Crystal  Space group  Theory  Result
SrCa2H6 (strontium calcium hydride)  P-3m1  HSE06  calculated least direct gap 3.96 eV
BaMgSbF  P4/nmm  r²SCAN+rVV10  density 4.90 g/cm³; energy above competing phases -34 meV/atom; cohesive energy 4.15 eV/atom